Simulation summary

Crystal & Symmetry & System & Method & Energy of formation of the defect with the Fermi energy at the gap centre, in the growth limit that favours it [eV] \\
\hline
InScSe2 & R-3m & Te_{Se} & the study of a defect (r2SCAN+rVV10, against HSE06's band edges) & 0.39 \\